Computed values

Formula  Space group  Method  Bulk modulus B [GPa]
Cu4PdHf  F-43m  r2SCAN meta-GGA  175
Ta3CrCa3N8  R-3m  r2SCAN meta-GGA  185